{"compound": "K2Zr(C2O4)3·2H2O", "space_group": "C2/c", "method": "r2SCAN+rVV10", "V_zz(K) [×10²¹ V/m²]": 0.96, "(V_xx − V_yy)/V_zz at the K site": 0.44, "absolute value of the nuclear quadrupole coupling constant of potassium [MHz]": 1.40, "K NQR frequency ν_NQR (highest line) [MHz]": 0.724, "V_zz(Zr) [×10²¹ V/m²]": -3.99, "(V_xx − V_yy)/V_zz at the Zr site": 0.50}
{"compound": "CaTi4Rh5", "space_group": "P4/mmm", "method": "r2SCAN", "second-order elastic constant C11 [GPa]": 187, "second-order elastic constant C12 [GPa]": 118, "second-order elastic constant C13 [GPa]": 114, "second-order elastic constant C33 [GPa]": 250, "second-order elastic constant C44 [GPa]": 45.3, "second-order elastic constant C66 [GPa]": 57.2}
{"compound": "La(SeO4)F", "space_group": "C2/m", "method": "r2SCAN+SOC", "SOC-induced valence-band spin splitting [meV]": 0.00, "linear-in-k valence-band spin-splitting parameter [eV Å]": 0.00, "CB spin splitting [meV]": 0.00, "conduction-band spin-splitting coefficient α [eV Å]": 0.00}
{"compound": "BaAlSn", "space_group": "P63/mmc", "method": "r2SCAN", "remark": "metallic, and in good metals electrons carry most of the heat", "K/G": 1.34, "longitudinal sound velocity [km s⁻¹]": 4.08, "v_t [km s⁻¹]": 2.50, "Debye velocity [km s⁻¹]": 2.76, "T_D [K]": 257, "κ_L,min [W m⁻¹ K⁻¹]": 0.49}
{"compound": "Pd12Sn3Te", "space_group": "P4/mmm", "method": "r2SCAN", "unscreened free-carrier plasma energy ħω_p [eV]": 2.94, "lowest principal unscreened plasma frequency [eV]": 2.27, "lowest-energy plasmon [eV]": 21.05, "negative of the ratio of the real to the imaginary part of the permittivity at 633 nm": 0.17, "α_s (opaque sample) [%]": 36, "visible light transmission (VLT) through a 10 nm film [%]": 16}
{"compound": "La2ZnGe3", "space_group": "Fmmm", "method": "r2SCAN", "reflectance at 450 nm [%]": 42, "reflectance at 550 nm [%]": 47, "reflectance at 633 nm [%]": 50, "reflectance at 650 nm [%]": 52}
{"compound": "V2O3 (vanadium sesquioxide)", "space_group": "P2_1/c", "lab value": "V2O3 (R-3c): Néel temperature 170 K (approximate, coincides with metal-semiconductor transition); V2O3 (phase not stated): Curie-Weiss temperature -600 K (metallic phase above 168 K, magnetic susceptibility)", "method": "r2SCAN+U", "Néel temperature T_N [K]": 125, "molecular-field ordering temperature [K]": 191, "Θ_CW [K]": 153, "magnon energy bandwidth [meV]": 89, "maximum magnon velocity [km s⁻¹]": 3.8, "minimum magnon velocity v_min [km s⁻¹]": 2.9}
{"compound": "SnO2", "space_group": "I4/m", "method": "r2SCAN", "electron density-of-states effective mass [m_e]": 0.32, "300 K effective density of conduction-band states N_C [per cm³]": 4.5e+18, "energy offset of the second conduction band from the first [eV]": 2.87, "effective mass (holes) [m_e]": 14, "m*_DOS,h [m_e]": 14, "N_v at room temperature [per cm³]": 1.3e+21}
{"compound": "Sr5(AsO4)3F", "space_group": "P6_3/m", "method": "r2SCAN", "average QTAIM atomic volume of Sr [Å³]": 17.0, "average QTAIM atomic volume of As [Å³]": 7.8, "average QTAIM atomic volume of O [Å³]": 16.2, "average QTAIM atomic volume of F [Å³]": 19.3}
{"compound": "TiSb (titanium monoantimonide)", "space_group": "P2_13", "method": "r2SCAN", "absolute value of the nuclear quadrupole coupling constant of antimony [MHz]": 107, "Sb NQR frequency ν_NQR (highest line) [MHz]": 32.0}
{"compound": "KPu2Br5", "space_group": "Immm", "method": "r2SCAN+rVV10", "formation energy [eV per atom]": -1.84}
{"compound": "ScCo2Ge", "space_group": "Fm-3m", "method": "r2SCAN", "formation energy [eV per atom]": -0.41}
{"compound": "AgScS2", "space_group": "R3m", "method": "r2SCAN", "valence-band hole effective mass within the ab plane [m_e]": 0.58, "effective hole mass along the crystallographic c axis [m_e]": 0.90}
{"compound": "Ti2VS4", "space_group": "C2/m", "method": "r2SCAN", "formation energy [eV per atom]": -1.56}
{"compound": "Ni12Ge3Sb", "space_group": "P4/mmm", "method": "r2SCAN", "real dielectric function ε_1(633 nm)": -15, "dielectric loss factor ε″ at 633 nm wavelength": 26}
{"compound": "La3ScS6", "space_group": "Pnnm", "method": "r2SCAN", "incompressibility [GPa]": 76}
{"compound": "Hf2Ni2Al", "space_group": "Cmmm", "method": "r2SCAN", "orbital-resolved DOS at E_F for Hf 5d (eV⁻¹ per Hf atom)": 0.81, "orbital-resolved DOS at E_F for Ni 3d (eV⁻¹ per Ni atom)": 0.33, "orbital-resolved DOS at E_F for Al 3p (eV⁻¹ per Al atom)": 0.40}
{"compound": "La12Co5In", "space_group": "Immm", "method": "r2SCAN", "ħω_p [eV]": 1.75, "rms band velocity at the Fermi level [×10⁵ m/s]": 2.29, "ρλ [×10⁻¹⁶ Ω m²]": 39.7, "minimum plasma frequency [eV]": 1.61, "maximum plasma frequency [eV]": 1.95, "resistivity scaling figure of merit ρλ for the best axis [×10⁻¹⁶ Ω m²]": 32.1}
{"compound": "LaZn2Sn2", "space_group": "I4/mmm", "method": "r2SCAN", "ε_2 at 0.5 eV excluding the intraband (Drude) term": 36, "ε_2 at 0.75 eV excluding the intraband (Drude) term": 42, "ε_2 at 1 eV excluding the intraband (Drude) term": 50, "ε_2 at 1.25 eV excluding the intraband (Drude) term": 46, "ε_2 at 1.5 eV excluding the intraband (Drude) term": 33, "ε_2 at 2 eV excluding the intraband (Drude) term": 24}
{"compound": "CrMnCoGa", "space_group": "F-43m", "method": "r2SCAN", "number of electrons in occupied 3d states per Cr atom": 5.1, "occupied Cr 3d band center relative to the Fermi level [eV]": -2.37, "number of electrons in occupied 3d states per Mn atom": 5.6, "occupied Mn 3d band center relative to the Fermi level [eV]": -2.61, "number of electrons in occupied 3d states per Co atom": 7.9, "occupied Co 3d band center relative to the Fermi level [eV]": -1.85}
{"compound": "LaRh6As4", "space_group": "P-6m2", "method": "r2SCAN", "ε_2 at 3 eV excluding the intraband (Drude) term": 15, "ε_2 at 5 eV excluding the intraband (Drude) term": 9.5}
{"compound": "FePt2Cu", "space_group": "I4/mmm", "method": "r2SCAN", "second-order elastic constant C11 [GPa]": 299, "second-order elastic constant C12 [GPa]": 175, "second-order elastic constant C13 [GPa]": 192, "second-order elastic constant C33 [GPa]": 269, "second-order elastic constant C44 [GPa]": 114, "second-order elastic constant C66 [GPa]": 129}
{"compound": "Pd3PtGa", "space_group": "Pnma", "method": "r2SCAN", "DOS at E_F [per eV per atom]": 0.77}
{"compound": "NaV3(PO4)3", "space_group": "Ima2", "method": "r2SCAN+U", "formation energy [eV per atom]": -2.57}